Computed values

1. trigonal Zr2AgH3 (space group P-3m1): r2SCAN meta-GGA magnetic moment 0.00 μB per atom
2. monoclinic Al2TiO5 (space group C2/m): r2SCAN meta-GGA enthalpy of formation -3.28 eV per atom; vs lab value: Al2TiO5 (Cmcm): formation enthalpy = -2625.5 kJ/mol, or -3.4014 eV/atom (298 K)